When the reaction Si2H6* + Cl* → SiH3SiH2* + HCl* on Si-terminated TiSi(210) (axes b < c < a) is calculated with RPBE//rev-vdW-DF2 (remark: not checked against measurements; an adsorbate has partly split), the energy of reaction with all species adsorbed separately is 0.90 eV.

We ran PBE0-D3(BJ)//ωB97X-D3(BJ) on the reaction IrO₂F(g) + e⁻ → IrO₂(g) + F⁻(g) (remark: not checked against measurements) and found that its thermochemical threshold E_th(0 K) is 0.79 eV.

We ran DD-PBE0 on the O-site F dopant in amorphous InGaZnO (In/Ga/Zn = 2/1/1) (oxygen position formerly bound to gallium (1.84 Å), zinc (1.86 Å) and indium (2.14 Å)) (remark: a learned potential made the glass; not checked against measurements; one site in one model; includes a lasting rearrangement of the glass) and found that its trap depth E_c − E_t (-/+) is -0.69 eV.

We ran r²SCAN+rVV10 on Li adatom on a free-standing 1T-HfS₂ monolayer containing a single top-layer S vacancy (saddle-point geometry for through-sheet diffusion) and found that its sheet deformation energy is 0.66 eV.